Calculated properties

1. SiH2CH3 adsorbed on Si-terminated Mo3Si(110) precovered with 5.9 I per nm², simulation cell of 1.35 nm² in the surface plane: RPBE//rev-vdW-DF2 (remark: the same calculation in rev-vdW-DF2 missed its lab check on clean surfaces) energy of formation from CH4(g), SiH4(g) and H2(g) 1.27 eV, change in adsorption energy relative to the clean surface (positive = weaker binding) 1.68 eV
2. reaction Ti(CH3)Cl3* → TiCl3* + CH3* on Al-terminated Al3Ti(110) precovered with 7.1 CH3 per nm², simulation cell of 1.4 nm² in the surface plane: r2SCAN+rVV10//rev-vdW-DF2 (remark: the same calculation in rev-vdW-DF2 missed its lab check on clean surfaces' barriers; an adsorbed state may be short-lived; the layer has a lower arrangement that the search missed; the saddle has no imaginary mode on a rigid slab; the program warned about an electronic state; the search may have missed a lower arrangement of the layer; the layer is metastable; a lower path may have been missed) forward barrier E_a,fwd, referenced to the adsorbed reactant 1.22 eV
3. cubic diamond (carbon), Mg-C pair (Mg_C–C_i), charge -1, C1 but nearly Cs symmetry, local vibrational mode: the highest of 2 found about its light atoms, mostly of atoms other than the defect's C: r2SCAN fraction of the mode's kinetic energy on a nearby C atom (larger contribution of 2 such atoms) 0.58, modal kinetic energy fraction (one C at 1.50 Å from the defect C) 0.29, mode kinetic energy fraction on the smaller contributor of 2 nearby C atoms 0.10
4. TiC (Fm-3m), S trapped at a vacancy of Ti, S next to 5 Ti and 6 C, host C displaced off the lattice sites, including the vacancy's formation, S taken from S2 gas, removed Ti referred to the pure element: RPBE on rescaled r2SCAN geometries (remark: not checked against measurements) heat of solution without zero-point correction 4.74 eV, heat of solution with the ZPE correction calculated in r2SCAN 4.79 eV
5. 4H-silicon carbide, Ca substituting for Si, 4H stacking, Q = 0 e, electron spin 1, quasi-cubic (k) Si position, symmetry ≈ Cs: PBEsol on HSE06 geometries net unpaired spin on all carbon atoms combined 1.73 electrons, net unpaired spin on all calcium atoms combined 0.14 electrons, net unpaired spin on all silicon atoms combined 0.13 electrons
6. polar Pca2₁ HfO2 containing Y on 12.5% of cation sites together with compensating O-site vacancies on 3.12% of O sites, (001) thin film under 0% biaxial strain, one quasirandom Hf28Y4O62 supercell: r2SCAN+rVV10 (remark: not checked against measurements) calculated VBM–CBM gap (counting any defect levels) 4.29 eV
7. interstitial H near the interface of pseudomorphic Si on Si0.75Ge0.25(001), 6.8 Å into the Si from interface 1, bonded to 2 Si at charge +1, bonded to 1 Si at charge -1: HSE06 (remark: one site in one model; a metastable level; its depth differs with its charge; this method missed its lab check) energy of the +1/0 transition level relative to the valence-band edge of Si0.75Ge0.25 0.70 eV, depth of the (+1/0) level below the Si0.75Ge0.25 conduction band minimum 0.31 eV, ε(+1/0) − E_VBM, Si 0.86 eV, trap depth below the Si conduction band, +1/0 transition 0.12 eV
8. amorphous Ga-Zn oxide (Ga:Zn = 2:1), O atom (bonded to 2 Ga and 1 Zn at 1.84 to 1.97 Å) (the lower in coupling of 2 such), defect-free, quenched sample 6: LAK on r2SCAN geometries (remark: such values missed their lab check; a learned potential made the glass) ¹⁷O C_Q 4.79 MHz